{"compound": "monoclinic HfO2", "space_group": "P21/c", "system": "vacancy of Hf, net spin 0 μB at charge 0 and 1 μB at charge -1", "method": "DD-r²SCAN", "remark": "a lower electronic state was found; such values missed their lab check", "lattice relaxation energy in charge state 0, starting from the relaxed structure of charge state -1 [eV]": 2.53, "lattice relaxation energy in charge state -1, starting from the relaxed structure of charge state 0 [eV]": 4.17}
{"compound": "β-Si3N4", "system": "N self-interstitial, net spin 1 μB at charge 0 and 0 μB at charge -1, in a metastable form at charge -1", "method": "r²SCAN", "remark": "such values missed their lab check", "lattice relaxation energy in charge state 0, starting from the relaxed structure of charge state -1 [eV]": 0.95, "HR factor, q = 0, starting at the q = -1 geometry": 12, "effective phonon energy at charge 0, 0/-1 configuration coordinate [meV]": 72, "lattice relaxation energy in charge state -1, starting from the relaxed structure of charge state 0 [eV]": 0.94, "HR factor, q = -1, starting at the q = 0 geometry": 12, "effective phonon energy at charge -1, 0/-1 configuration coordinate [meV]": 68}
{"compound": "Si-I", "system": "pair made of substitutional Sn and the Si self-interstitial, net spin 1 μB at charge +1 and 0 μB at charge 0, in a metastable form at charge +1", "method": "r²SCAN", "remark": "one charge is never the lowest (negative U); it has rearranged away from the named sites; the pair isn't bound at some charges; such values missed their lab check", "lattice relaxation energy in charge state +1, starting from the relaxed structure of charge state 0 [eV]": 0.61, "lattice relaxation energy in charge state 0, starting from the relaxed structure of charge state +1 [eV]": 0.05}
{"compound": "alpha-quartz SiO2", "space_group": "P3221", "system": "P on Si's site next to a vacancy of O, net spin 0 μB at charge +1 and 1 μB at charge 0, in a metastable form at charge 0", "method": "r²SCAN", "remark": "from an extrapolated curve; such values missed their lab check", "lattice relaxation energy in charge state 0, starting from the relaxed structure of charge state +1 [eV]": 2.30}
{"compound": "4H-SiC", "space_group": "P63mc", "system": "interstitial Mo, net spin 2 μB at charge +2 and 1 μB at charge +1", "method": "DD-r²SCAN", "remark": "the spin is unsure; such values missed their lab check", "lattice relaxation energy in charge state +2, starting from the relaxed structure of charge state +1 [eV]": 0.30, "HR factor, q = +2, starting at the q = +1 geometry": 3.9, "effective phonon energy at charge +2, +2/+1 configuration coordinate [meV]": 68, "lattice relaxation energy in charge state +1, starting from the relaxed structure of charge state +2 [eV]": 0.31, "HR factor, q = +1, starting at the q = +2 geometry": 3.9, "effective phonon energy at charge +1, +2/+1 configuration coordinate [meV]": 69}
{"compound": "wurtzite GaN", "space_group": "P63mc, #186", "system": "pair made of a N vacancy and the H interstitial, net spin 0 μB at charge +2 and 1 μB at charge +1", "method": "HSE", "remark": "one charge is never the lowest (negative U); such values missed their lab check", "lattice relaxation energy in charge state +2, starting from the relaxed structure of charge state +1 [eV]": 1.27}
{"compound": "alpha-Al2O3", "space_group": "R-3c, #167", "system": "C interstitial, net spin 0 μB at charge +4 and 1 μB at charge +3, in a metastable form at charge +3", "method": "HSE", "remark": "the same atoms are lower as another defect; an unsure charge correction; such values missed their lab check", "lattice relaxation energy in charge state +4, starting from the relaxed structure of charge state +3 [eV]": 1.97, "HR factor, q = +4, starting at the q = +3 geometry": 40, "effective phonon energy at charge +4, +4/+3 configuration coordinate [meV]": 43, "effective phonon energy at charge +3, +4/+3 configuration coordinate [meV]": 43, "FWHM at 0 K of the luminescence from hole capture by a centre of charge +3 [eV]": 0.77}